Relaxed structures from a DFT study of these cases:
- an O vacancy with added 2 H near the interface of amorphous ZrO2 on amorphous SiO2
- an O vacancy near the interface of amorphous ZrO2 on amorphous SiO2

They can include metastable forms and reference structures, such as a clean host or a free molecule. Learned potentials proposed many of the starting structures, and made any amorphous part.

A periodic cell (H2O149Si35Zr40, charge +3, net moment 1 μB), relaxed in r2SCAN:
226
Lattice="11 0 0 0 11 0 0 0 24.5741" pbc="T T T"
Si 7.979 2.297 0.185
O 7.042 3.672 0.221
Zr 3.248 10.7 0.196
O 0.662 8.598 0.379
O 1.203 3.237 0.495
O 7.025 1.181 0.941
Zr 4.317 7.509 0.853
O 9.308 2.731 1.033
Zr 10.668 4.644 1.037
O 8.809 5.744 1.094
O 6.228 8.003 1.2
Zr 10.756 10.222 1.232
O 1.557 0.187 1.301
O 8.979 8.614 1.381
Zr 7.231 9.986 1.486
O 3.96 0.771 1.841
O 3.322 9.125 1.945
O 9.057 0.06 2.04
Zr 2.247 2.086 2.015
O 0.561 5.941 2.304
O 4.161 3.23 2.443
O 3.419 6.562 2.457
Zr 5.661 1.852 2.641
Zr 7.78 4.88 2.61
O 0.196 9.012 2.947
O 0.236 1.654 2.98
O 7.386 2.914 2.982
O 5.804 10.689 2.953
Zr 9.259 1.855 3.092
O 9.73 4.158 3.104
Zr 1.701 7.598 3.232
O 1.749 3.626 3.376
O 5.87 5.295 3.401
O 7.549 9.096 3.353
Zr 9.342 8.199 3.463
Zr 3.707 10.383 3.515
Zr 3.795 4.893 3.643
O 2.611 1.026 3.927
O 8.191 6.439 3.886
Zr 0.252 5.017 4.317
O 8.199 0.542 4.455
O 5.447 1.588 4.627
O 2.127 5.951 4.625
O 10.883 7.101 4.581
O 2.778 8.697 4.572
Zr 1.107 2.028 4.933
Zr 6.7 10.073 4.905
O 9.867 2.367 5.215
Zr 6.546 6.148 5.26
O 4.658 10.18 5.324
O 3.753 3.704 5.443
O 9.142 8.901 5.436
O 0.184 0.179 5.487
O 4.47 6.184 5.526
O 6.123 8.152 5.489
O 7.178 4.273 5.672
O 1.123 3.855 5.843
O 9.937 5.232 5.933
Zr 9.208 0.412 6.18
Zr 4.368 1.923 6.231
Zr 4.176 8.249 6.174
Zr 9.926 7.294 6.448
O 2.339 1.336 6.537
Zr 8.799 3.653 6.459
Zr 2.684 5.045 6.662
O 7.378 10.584 6.831
O 7.953 6.639 6.934
Zr 1.221 10.616 7.1
O 0.334 8.578 7.191
O 8.339 1.859 7.378
O 2.747 9.362 7.421
O 5.718 2.696 7.638
O 0.893 5.944 7.637
O 4.768 0.435 7.718
O 3.286 6.816 7.711
O 10.361 10.968 7.969
O 5.047 8.707 8.062
Zr 6.714 0.87 8.344
O 3.12 3.857 8.264
O 0.391 3.089 8.391
O 5.639 5.655 8.367
O 8.913 4.245 8.499
Zr 1.605 7.731 8.548
Zr 7.665 5.999 8.834
O 1.902 0.268 9.012
O 9.708 6.735 9.094
Zr 3.894 10.263 9.087
Zr 10.95 4.827 9.162
Zr 5.06 3.731 9.31
Zr 1.889 2.307 9.443
Zr 4.777 7.251 9.377
O 6.896 7.601 9.755
O 3.107 8.411 9.825
O 6.126 10.399 9.751
O 8.596 0.952 9.862
O 3.84 2.032 9.881
O 0.456 9.046 9.9
Zr 10.401 10.849 9.919
O 6.348 2.131 10.122
O 6.938 4.548 10.202
O 1.058 6.398 10.239
Zr 8.266 3.057 10.258
O 3.926 5.487 10.72
O 0.295 1.469 10.802
Zr 10.343 7.617 10.836
O 9.12 9.338 10.763
O 1.403 3.874 10.858
O 9.85 4.208 10.884
Zr 7.078 9.178 10.983
H 7.974 0.497 11.116
O 3.954 10.682 11.281
O 5.107 8.301 11.353
H 4.539 5.506 11.475
Zr 4.744 1.688 11.724
O 8.765 6.718 11.776
O 7.546 0.135 12.007
Zr 1.993 5.579 11.987
Zr 10.872 2.907 12.206
Si 4.216 9.365 12.206
O 8.769 2.358 12.322
O 3.013 2.147 12.607
O 0.55 7.062 12.597
O 6.199 2.146 13.03
O 7.227 8.262 13.042
O 2.946 8.744 12.973
Si 7.625 1.423 13.073
Si 8.328 7.05 13.27
O 0.883 4.417 13.416
O 3.322 6.046 13.394
O 5.281 9.865 13.389
O 0.543 1.795 13.673
Si 2.131 1.576 13.855
O 2.344 10.994 13.941
O 7.694 5.858 14.138
Si 0.114 7.486 14.139
O 9.531 7.781 14.069
Si 6.181 8.786 14.231
Si 2.32 9.454 14.314
O 8.002 0.891 14.53
O 0.849 8.844 14.541
O 9.633 4.232 14.637
O 5.33 7.469 14.569
Si 4.296 6.187 14.684
O 5.051 4.755 14.817
Si 0.196 4.667 14.926
O 0.413 6.26 15.134
O 2.685 2.304 15.162
Si 8.292 4.9 15.321
O 7.177 9.489 15.281
O 3.2 9.221 15.626
Si 7.93 10.874 15.788
O 7.189 3.851 15.862
Si 5.577 3.938 16.134
O 3.546 6.414 16.104
O 0.65 3.913 16.249
O 4.959 2.456 16.35
O 9.43 10.803 16.387
O 8.799 5.817 16.539
Si 3.416 2.009 16.571
O 7.05 0.36 17.044
O 3.192 0.48 16.986
O 0.423 1.384 17.097
Si 3.488 9.908 17.066
O 5.047 9.796 17.335
O 5.071 4.761 17.448
Si 0.972 2.882 17.476
Si 4.318 6.205 17.529
Si 10.123 0.574 17.654
O 2.581 2.883 17.653
O 5.533 7.25 17.71
Si 6.316 10.379 18.098
Si 8.945 5.758 18.154
O 2.682 9.121 18.205
O 9.214 1.704 18.41
O 7.175 9.069 18.54
O 10.316 6.491 18.56
O 8.82 4.242 18.663
O 3.263 6.523 18.708
O 10.425 10.468 18.788
O 0.248 3.314 18.856
O 7.771 6.538 18.877
Si 6.592 7.591 18.881
Si 9.69 3.025 19.238
Si 2.691 7.937 19.313
O 5.971 0.201 19.434
O 1.202 7.736 19.8
Si 10.71 7.205 19.956
Si 9.836 10.11 20.261
O 5.947 7.425 20.35
O 9.803 8.496 20.36
O 8.357 10.702 20.542
O 3.577 8.395 20.601
Si 6.911 0.394 20.733
O 9.486 2.863 20.844
O 7.048 1.979 20.979
O 10.577 6.088 21.136
O 10.82 10.814 21.342
Si 4.716 7.544 21.381
Si 8.182 2.773 21.803
O 4.051 6.136 21.833
O 6.153 10.746 22.005
O 7.664 4.238 22.252
O 1.081 7.481 22.642
O 0.938 1.82 22.734
Si 10.745 6.51 22.692
O 5.339 8.33 22.68
Si 0.363 0.29 22.77
O 2.555 4.03 22.873
O 5.133 4.078 23.037
Si 3.831 5.051 23.035
O 1.665 10.249 23.102
O 8.39 1.973 23.223
O 9.451 7.348 23.154
Si 6.071 9.69 23.194
Si 6.613 4.553 23.449
Si 1.93 2.745 23.638
Si 1.555 8.633 23.633
O 10.921 5.312 23.772
O 6.668 6.092 23.853
O 7.496 9.38 23.92
O 10.371 0.022 23.994
O 3.121 8.6 24.063
O 3.036 1.735 24.286
O 3.773 5.88 24.419
Zr 8.064 7.383 24.498
O 5.236 10.27 24.477

A periodic cell (H2O149Si35Zr40, charge +1, net moment 1 μB), relaxed in r2SCAN:
226
Lattice="11 0 0 0 11 0 0 0 24.5741" pbc="T T T"
Si 7.951 2.322 0.209
O 7.032 3.712 0.206
Zr 3.278 10.732 0.239
O 0.665 8.647 0.418
O 1.203 3.255 0.494
Zr 4.317 7.548 0.89
O 7.006 1.214 0.969
O 9.286 2.763 1.041
Zr 10.662 4.651 1.063
O 8.802 5.761 1.093
O 6.234 8.027 1.217
O 1.566 0.218 1.282
Zr 10.759 10.28 1.287
O 8.971 8.645 1.421
Zr 7.224 10.033 1.538
O 3.972 0.812 1.873
O 3.374 9.199 1.945
O 9.033 0.087 2.046
Zr 2.239 2.103 2.036
O 0.544 5.958 2.304
O 4.136 3.263 2.473
O 3.385 6.628 2.458
Zr 7.769 4.91 2.616
Zr 5.63 1.891 2.786
O 0.203 1.624 2.944
O 7.363 2.95 3.002
O 0.181 9.06 2.981
O 5.807 10.752 3.017
Zr 9.245 1.883 3.117
O 9.714 4.181 3.098
Zr 1.668 7.628 3.277
O 1.677 3.625 3.358
O 5.863 5.346 3.37
O 7.541 9.145 3.395
Zr 9.328 8.242 3.52
Zr 3.805 4.945 3.639
Zr 3.706 10.413 3.57
O 2.542 1.012 3.896
O 8.187 6.472 3.878
Zr 0.235 5.023 4.323
O 8.195 0.581 4.469
O 2.115 5.974 4.615
O 10.88 7.118 4.595
O 2.763 8.722 4.571
O 5.338 1.655 4.753
Zr 1.094 2.038 4.941
Zr 6.689 10.11 4.99
O 9.898 2.404 5.178
Zr 6.559 6.176 5.272
O 4.662 10.152 5.349
O 3.739 3.795 5.368
O 0.214 0.188 5.495
O 4.482 6.229 5.494
O 6.163 8.169 5.528
O 9.163 8.926 5.481
O 7.172 4.286 5.636
O 1.122 3.879 5.825
O 9.923 5.239 5.921
Zr 9.227 0.383 6.191
Zr 4.206 8.253 6.217
Zr 4.364 2.156 6.461
Zr 8.785 3.655 6.465
Zr 9.951 7.277 6.504
O 2.339 1.397 6.551
Zr 2.663 5.093 6.632
O 7.958 6.658 6.91
O 7.385 10.632 6.855
Zr 1.27 10.636 7.112
O 0.353 8.606 7.194
O 8.442 1.852 7.327
O 2.781 9.376 7.406
O 0.863 5.973 7.595
O 3.264 6.829 7.679
O 4.77 0.563 7.783
O 5.787 2.838 7.784
O 3.213 3.716 8.038
O 10.415 10.996 7.985
O 5.053 8.685 8.082
O 0.381 3.127 8.318
O 5.623 5.693 8.339
Zr 6.804 1.025 8.461
O 8.871 4.276 8.475
Zr 1.611 7.744 8.548
Zr 7.627 6.009 8.814
O 2.003 0.271 8.997
O 9.685 6.762 9.05
Zr 4.007 10.241 9.067
Zr 10.891 4.817 9.153
Zr 1.883 2.289 9.333
Zr 5.007 3.874 9.491
Zr 4.728 7.193 9.483
O 6.161 10.401 9.731
O 6.875 7.571 9.803
O 3.097 8.431 9.827
O 8.572 0.902 9.903
O 0.456 9.053 9.904
Zr 10.376 10.837 9.931
O 3.762 2.231 10.004
O 6.892 4.614 10.216
O 1.012 6.399 10.177
O 6.214 2.13 10.328
Zr 8.143 3.052 10.302
O 3.736 5.579 10.422
O 0.322 1.447 10.751
O 1.396 3.87 10.757
Zr 10.352 7.6 10.83
O 9.122 9.303 10.765
O 9.846 4.164 10.855
Zr 7.082 9.188 10.96
H 8.011 0.453 11.163
O 4.012 10.75 11.31
O 5.105 8.354 11.367
H 4.797 3.721 11.525
Zr 4.658 1.795 11.824
Zr 2.17 5.559 11.786
O 8.792 6.662 11.77
O 7.6 0.073 12.056
Zr 10.898 2.908 12.137
Si 4.243 9.427 12.226
O 8.739 2.335 12.355
O 0.618 7.056 12.531
O 2.84 2.121 12.635
O 7.256 8.247 13.037
O 2.963 8.808 12.974
Si 7.634 1.368 13.104
O 6.154 1.983 13.152
Si 8.356 7.032 13.251
O 0.898 4.366 13.353
O 3.313 6.07 13.356
O 5.306 9.867 13.433
O 0.398 1.785 13.708
Si 1.982 1.565 13.892
O 9.587 7.753 14.019
O 2.216 10.99 14.026
Si 0.172 7.424 14.069
O 7.709 5.875 14.161
Si 6.206 8.757 14.222
Si 2.318 9.444 14.331
O 8.052 0.843 14.563
O 9.627 4.216 14.621
Si 4.291 6.181 14.625
O 5.347 7.448 14.555
O 0.892 8.758 14.576
Si 0.213 4.615 14.845
O 5.037 4.742 14.784
O 0.431 6.202 15.08
O 2.607 2.289 15.179
Si 8.307 4.89 15.315
O 7.189 9.437 15.31
O 3.243 9.24 15.624
Si 7.931 10.829 15.806
O 7.182 3.853 15.852
Si 5.567 3.938 16.097
O 3.558 6.417 16.064
O 0.63 3.892 16.214
O 4.927 2.463 16.319
O 9.414 10.75 16.456
Si 3.388 2.015 16.559
O 8.816 5.781 16.558
O 7.022 0.334 17.04
O 3.197 0.489 17.004
O 0.406 1.376 17.102
Si 3.473 9.915 17.074
Si 0.954 2.885 17.448
O 5.066 4.76 17.418
O 5.011 9.778 17.438
Si 4.327 6.212 17.483
Si 10.121 0.562 17.68
O 2.562 2.886 17.654
O 5.559 7.239 17.684
Si 6.311 10.376 18.126
Si 8.95 5.742 18.167
O 2.616 9.126 18.179
O 9.207 1.694 18.435
O 10.32 6.47 18.594
O 7.174 9.067 18.565
O 8.802 4.236 18.706
O 3.277 6.543 18.668
O 0.236 3.321 18.834
O 10.461 10.485 18.832
O 7.783 6.543 18.88
Si 6.592 7.581 18.875
Si 9.691 3.019 19.253
Si 2.688 7.942 19.286
O 6 0.22 19.457
O 1.22 7.701 19.817
Si 10.72 7.197 19.981
O 5.936 7.397 20.337
Si 9.861 10.117 20.295
O 9.829 8.503 20.375
O 3.594 8.426 20.552
O 8.377 10.703 20.565
Si 6.941 0.418 20.752
O 9.52 2.86 20.866
O 7.085 2.006 20.97
O 10.584 6.102 21.177
Si 4.712 7.577 21.37
O 10.834 10.822 21.381
Si 8.208 2.791 21.822
O 4.017 6.193 21.847
O 6.181 10.8 22.032
O 7.697 4.264 22.247
O 5.344 8.389 22.641
O 0.962 1.841 22.742
Si 10.749 6.543 22.732
O 1.083 7.519 22.678
Si 0.383 0.312 22.807
O 2.575 4.059 22.89
O 5.159 4.138 22.989
Si 3.844 5.092 23.046
O 1.683 10.273 23.124
O 8.376 1.991 23.242
O 9.461 7.393 23.18
Si 6.09 9.722 23.206
Si 6.636 4.599 23.435
Si 1.95 2.768 23.654
Si 1.56 8.668 23.675
O 10.924 5.338 23.795
O 6.699 6.141 23.82
O 7.508 9.405 23.933
O 10.384 0.057 24.023
O 3.13 8.618 24.085
O 3.063 1.765 24.292
O 3.814 5.902 24.439
Zr 8.077 7.424 24.538
O 5.254 10.291 24.486

A periodic cell (H2O149Si35Zr40, charge +1, net moment 1 μB), relaxed in r2SCAN:
226
Lattice="11 0 0 0 11 0 0 0 24.5741" pbc="T T T"
Si 7.963 2.327 0.197
O 7.024 3.696 0.187
Zr 3.241 10.728 0.242
O 0.663 8.634 0.412
O 1.191 3.248 0.505
O 7.013 1.207 0.945
Zr 4.324 7.573 0.858
O 9.29 2.767 1.049
Zr 10.659 4.655 1.069
O 8.787 5.759 1.139
O 6.241 8.023 1.228
O 1.53 0.233 1.292
Zr 10.736 10.261 1.256
O 8.988 8.655 1.414
Zr 7.238 10.036 1.526
O 3.95 0.805 1.882
O 3.337 9.202 1.949
Zr 2.231 2.113 2.049
O 9.045 0.108 2.052
O 0.542 5.981 2.298
O 4.157 3.269 2.411
O 3.42 6.654 2.437
Zr 5.645 1.891 2.733
Zr 7.8 4.914 2.696
O 0.22 1.669 2.998
O 7.379 2.937 2.995
O 0.192 9.074 2.971
O 5.829 10.752 2.992
Zr 9.254 1.891 3.142
O 9.745 4.171 3.134
Zr 1.706 7.665 3.247
O 1.714 3.664 3.326
O 5.895 5.335 3.413
O 7.57 9.143 3.382
Zr 9.357 8.245 3.526
Zr 3.833 4.945 3.574
Zr 3.722 10.427 3.57
O 8.223 6.48 3.945
O 2.569 1.034 3.964
Zr 0.268 5.061 4.319
O 8.227 0.58 4.487
O 2.158 6.004 4.579
O 10.911 7.141 4.606
O 2.766 8.754 4.57
O 5.348 1.661 4.699
Zr 1.093 2.064 4.964
Zr 6.734 10.093 4.97
O 9.904 2.396 5.259
O 3.787 3.81 5.287
O 4.713 10.14 5.316
Zr 6.595 6.146 5.351
O 0.225 0.196 5.494
O 4.511 6.231 5.513
O 6.223 8.154 5.521
O 9.182 8.94 5.487
O 7.321 4.274 5.616
O 1.185 3.914 5.779
O 9.997 5.255 5.976
Zr 9.239 0.423 6.225
Zr 4.259 8.26 6.213
Zr 4.388 2.193 6.399
Zr 9.958 7.29 6.514
Zr 8.876 3.675 6.587
Zr 2.745 5.16 6.562
O 2.303 1.477 6.676
O 7.401 10.642 6.86
O 8.004 6.655 6.953
Zr 1.266 10.537 7.066
O 0.405 8.562 7.216
O 8.419 1.857 7.42
O 2.834 9.359 7.358
O 0.989 5.92 7.615
O 4.806 0.544 7.679
O 5.836 2.836 7.686
O 3.344 6.841 7.674
O 3.318 3.722 7.896
O 10.42 10.944 7.984
O 0.264 3.104 8.125
O 5.113 8.714 8.051
O 5.747 5.695 8.318
Zr 6.724 1.025 8.379
O 8.883 4.286 8.607
Zr 1.678 7.693 8.579
O 2.012 0.185 8.913
Zr 1.937 2.276 8.907
Zr 7.716 6.069 8.905
O 9.783 6.774 9.022
Zr 4.013 10.23 9.028
Zr 10.972 4.782 9.11
Zr 5.05 3.92 9.456
Zr 4.831 7.216 9.487
O 6.162 10.492 9.697
O 3.787 2.147 9.818
O 6.95 7.654 9.804
O 3.17 8.44 9.795
O 0.561 9.043 9.939
Zr 10.566 10.82 9.931
O 8.65 1.044 9.973
O 6.317 2.233 10.165
O 1.046 6.417 10.188
O 1.595 3.9 10.285
O 6.92 4.709 10.337
O 3.883 5.585 10.335
O 0.503 1.446 10.567
Zr 8.175 3.193 10.627
O 9.198 9.35 10.749
H 8.218 0.682 10.797
O 10.053 4.041 10.948
Zr 10.404 7.603 10.852
Zr 7.144 9.332 11.009
O 5.162 8.405 11.325
O 3.97 10.722 11.3
H 4.725 3.692 11.436
Zr 4.438 1.77 11.708
O 8.819 6.608 11.711
Zr 2.241 5.577 11.78
Zr 0.514 3.019 11.965
Si 4.25 9.399 12.22
O 7.514 10.992 12.15
O 8.225 2.489 12.47
O 0.623 7.041 12.543
O 2.646 2.193 12.553
O 2.949 8.77 12.927
O 7.246 8.187 12.996
Si 7.34 1.284 13.126
O 5.784 1.729 13.124
Si 8.354 6.976 13.196
O 3.425 6.073 13.332
O 0.953 4.413 13.503
O 5.268 9.789 13.465
O 0.375 1.762 13.568
Si 1.919 1.523 13.894
O 9.567 7.74 13.953
O 2.276 10.972 13.955
O 7.735 5.806 14.106
Si 0.151 7.425 14.071
Si 6.231 8.71 14.212
Si 2.316 9.416 14.285
O 0.861 8.792 14.524
O 7.803 0.921 14.627
Si 4.341 6.15 14.638
O 5.424 7.392 14.617
O 9.641 4.215 14.788
O 5.046 4.692 14.801
Si 0.212 4.651 14.941
O 2.596 2.243 15.151
O 0.379 6.26 15.151
O 7.205 9.418 15.287
Si 8.287 4.897 15.351
O 3.218 9.187 15.591
Si 7.857 10.842 15.809
O 7.176 3.846 15.896
Si 5.561 3.891 16.117
O 3.588 6.391 16.07
O 4.927 2.406 16.296
O 0.689 3.948 16.308
O 9.372 10.817 16.392
Si 3.39 1.957 16.532
O 8.679 5.884 16.575
O 3.203 0.424 16.952
Si 3.454 9.848 17.047
O 6.981 0.259 17.099
O 0.389 1.383 17.079
O 5.021 4.684 17.441
Si 0.976 2.868 17.478
Si 4.331 6.158 17.497
O 4.978 9.677 17.463
Si 10.088 0.58 17.64
O 2.585 2.805 17.656
O 5.597 7.135 17.728
Si 8.941 5.769 18.164
O 2.57 9.082 18.151
Si 6.267 10.294 18.166
O 9.192 1.702 18.424
O 8.865 4.237 18.634
O 10.32 6.5 18.566
O 7.146 9.005 18.622
O 3.273 6.518 18.669
O 10.407 10.479 18.783
O 0.273 3.261 18.887
Si 6.594 7.511 18.936
O 7.813 6.505 19.007
Si 9.703 3.016 19.241
Si 2.678 7.917 19.274
O 5.947 0.152 19.49
O 1.224 7.67 19.841
Si 10.71 7.199 19.971
Si 9.841 10.126 20.263
O 5.915 7.336 20.387
O 9.837 8.513 20.371
O 3.593 8.424 20.53
O 8.355 10.694 20.563
Si 6.913 0.395 20.759
O 9.486 2.874 20.848
O 7.057 1.984 20.97
O 10.547 6.102 21.167
O 10.82 10.848 21.339
Si 4.677 7.566 21.383
Si 8.181 2.787 21.806
O 3.954 6.199 21.866
O 6.17 10.795 22.061
O 7.655 4.256 22.227
O 0.938 1.838 22.747
Si 10.719 6.534 22.722
O 1.058 7.504 22.673
O 5.31 8.379 22.66
Si 0.356 0.308 22.78
O 2.547 4.058 22.907
O 5.129 4.144 22.995
Si 3.812 5.093 23.06
O 1.652 10.267 23.108
O 8.39 2.001 23.23
O 9.437 7.385 23.188
Si 6.066 9.709 23.222
Si 6.614 4.59 23.43
Si 1.929 2.759 23.66
Si 1.539 8.661 23.657
O 10.892 5.331 23.796
O 6.688 6.131 23.825
O 7.487 9.39 23.943
O 10.356 0.033 23.994
O 3.108 8.626 24.071
O 3.045 1.753 24.289
O 3.799 5.907 24.451
O 5.224 10.263 24.508
Zr 8.063 7.405 24.556

A periodic cell (H2O149Si35Zr40), relaxed in r2SCAN:
226
Lattice="11 0 0 0 11 0 0 0 24.5741" pbc="T T T"
O 6.991 3.611 0.069
Zr 8.012 7.316 0.091
Si 7.982 2.311 0.151
Zr 3.21 10.728 0.227
O 1.143 3.259 0.528
O 0.665 8.631 0.451
O 7.021 1.188 0.897
Zr 4.287 7.569 0.855
O 9.29 2.741 1.034
Zr 10.548 4.644 1.147
O 6.208 7.989 1.219
O 1.504 0.244 1.281
Zr 10.715 10.257 1.275
O 8.652 5.743 1.378
O 8.982 8.648 1.442
Zr 7.246 10.029 1.506
O 3.913 0.827 1.854
O 3.321 9.22 1.926
O 9.021 0.108 2.045
Zr 2.187 2.121 2.056
O 0.509 5.958 2.332
O 4.148 3.309 2.392
O 3.386 6.656 2.427
Zr 5.652 1.914 2.599
O 5.803 10.751 2.921
O 0.203 1.621 3.016
O 7.361 2.966 2.959
O 0.196 9.093 2.99
Zr 7.774 4.99 3.12
Zr 9.241 1.901 3.155
O 9.764 4.127 3.213
Zr 1.685 7.669 3.263
O 1.665 3.626 3.367
O 7.534 9.142 3.376
Zr 3.705 10.447 3.549
Zr 3.872 4.967 3.587
O 5.849 5.44 3.558
Zr 9.34 8.293 3.582
O 2.594 1.067 3.981
O 8.283 6.611 4.232
Zr 0.275 5.054 4.369
O 8.255 0.598 4.475
O 5.42 1.651 4.573
O 2.179 6 4.59
O 10.954 7.157 4.619
O 2.787 8.762 4.557
Zr 6.697 10.157 4.905
Zr 1.094 2.08 4.986
O 9.929 2.404 5.304
O 3.831 3.847 5.301
O 4.67 10.244 5.334
O 7.46 4.401 5.444
O 9.241 9.047 5.499
O 0.28 0.211 5.564
O 6.174 8.214 5.559
O 4.453 6.329 5.658
O 1.225 3.927 5.825
Zr 6.54 6.23 5.797
O 10.014 5.243 6.031
Zr 9.262 0.386 6.25
Zr 4.448 2.12 6.244
Zr 4.202 8.378 6.286
Zr 10.014 7.324 6.501
Zr 8.857 3.664 6.622
Zr 2.756 5.248 6.56
O 2.336 1.549 6.687
O 7.33 10.665 6.755
O 8.096 6.836 7.112
O 0.385 8.614 7.228
Zr 1.239 10.684 7.229
O 8.433 1.831 7.403
O 5.889 2.902 7.422
O 2.758 9.429 7.468
O 0.986 5.956 7.609
O 4.716 0.661 7.762
O 3.336 6.887 7.78
O 3.442 3.82 7.905
O 10.451 0.043 8.048
O 5.938 5.778 8.068
O 5.074 8.806 8.102
O 0.432 3.115 8.254
Zr 6.743 0.853 8.393
O 8.929 4.373 8.611
Zr 1.606 7.727 8.625
Zr 2.211 2.458 8.838
O 2.119 0.451 9.066
Zr 5.328 3.949 9.133
Zr 7.867 6.254 9.099
O 9.905 6.802 9.136
Zr 0.001 4.798 9.191
Zr 3.932 10.305 9.177
O 8.165 10.619 9.421
Zr 4.79 7.297 9.528
O 6.613 2.383 9.816
O 6.845 7.759 9.839
H 9.186 1.833 9.888
O 3.112 8.461 9.861
O 0.444 9.037 9.919
O 5.792 10.716 9.86
Zr 10.113 10.731 10.049
O 3.997 2.508 10.073
O 1.171 6.3 10.212
O 6.854 4.847 10.283
O 4.011 5.549 10.325
O 1.564 3.667 10.54
Zr 8.191 3.319 10.675
Zr 7.168 9.564 10.901
O 10.081 4.084 10.984
Zr 10.523 7.604 11.043
O 9.262 9.196 11.187
O 0.026 0.934 11.326
O 5.06 8.58 11.364
O 8.75 6.485 11.519
O 3.835 10.893 11.504
Zr 2.446 5.426 11.801
Zr 4.079 1.926 11.955
Zr 0.271 2.751 11.977
H 3.606 3.865 12.302
Si 4.2 9.543 12.35
O 7.397 10.993 12.261
O 8.261 2.473 12.469
O 0.889 6.951 12.536
O 2.211 1.777 12.708
O 7.277 8.177 12.918
O 5.737 1.923 12.982
Si 8.358 6.941 13.018
Si 7.264 1.344 13.109
O 2.838 9.065 13.082
O 1.073 4.326 13.201
O 3.485 6.268 13.291
O 9.738 7.592 13.607
O 5.265 9.825 13.578
O 7.792 5.824 14.03
Si 0.259 7.126 14.038
O 0.229 2.297 14.137
Si 1.584 1.401 14.175
Si 6.319 8.737 14.158
O 1.249 10.841 14.262
Si 2.05 9.453 14.446
O 9.556 4.049 14.634
Si 4.381 6.255 14.62
O 5.524 7.426 14.641
O 7.634 1.035 14.661
Si 0.206 4.189 14.687
O 4.994 4.751 14.77
O 0.955 8.346 14.803
O 0.302 5.845 14.958
O 2.73 1.82 15.211
O 7.331 9.44 15.21
Si 8.338 4.891 15.263
O 3.1 9.589 15.649
Si 7.859 10.893 15.769
O 7.156 3.942 15.858
O 3.605 6.522 16.039
Si 5.55 3.953 16.074
O 0.68 3.772 16.197
O 4.974 2.448 16.266
O 9.4 10.913 16.299
O 8.808 5.847 16.493
Si 3.49 1.927 16.639
O 7.015 0.195 17.113
O 0.502 1.286 17.143
Si 3.481 9.936 17.167
O 3.426 0.522 17.401
Si 1.011 2.829 17.449
O 4.958 4.71 17.393
O 5.018 9.581 17.411
Si 4.299 6.193 17.474
Si 10.122 0.551 17.61
O 2.623 2.897 17.6
O 5.584 7.113 17.769
Si 8.999 5.744 18.095
O 2.577 9.094 18.198
Si 6.283 10.22 18.155
O 9.242 1.686 18.382
O 8.905 4.212 18.562
O 3.223 6.51 18.638
O 10.352 6.478 18.585
O 7.162 8.947 18.647
O 10.364 10.412 18.737
O 0.306 3.254 18.848
O 7.834 6.448 18.92
Si 6.613 7.45 18.951
Si 9.734 3.004 19.196
Si 2.674 7.902 19.294
O 5.935 0.079 19.477
O 1.234 7.648 19.901
Si 10.713 7.169 20.004
Si 9.836 10.098 20.243
O 5.959 7.247 20.414
O 9.841 8.49 20.38
O 3.646 8.393 20.508
O 8.351 10.659 20.536
Si 6.905 0.34 20.741
O 9.487 2.859 20.796
O 7.06 1.929 20.942
O 10.498 6.093 21.211
O 10.808 10.85 21.311
Si 4.7 7.519 21.384
Si 8.186 2.752 21.76
O 3.915 6.182 21.851
O 7.617 4.214 22.14
O 6.184 10.738 22.052
O 0.987 7.475 22.723
O 5.31 8.334 22.664
Si 0.316 0.291 22.776
O 0.882 1.83 22.767
Si 10.626 6.531 22.777
O 2.49 4.064 22.92
O 5.087 4.129 22.941
Si 3.777 5.079 23.051
O 1.614 10.248 23.1
O 8.445 1.984 23.185
O 9.357 7.395 23.24
Si 6.061 9.667 23.228
Si 6.59 4.543 23.361
Si 1.868 2.764 23.679
Si 1.504 8.645 23.673
O 6.706 6.076 23.779
O 10.747 5.326 23.861
O 3.082 8.613 24.049
O 7.464 9.344 23.977
O 10.32 10.983 23.985
O 3.001 1.759 24.276
O 3.796 5.897 24.438
O 5.189 10.255 24.476
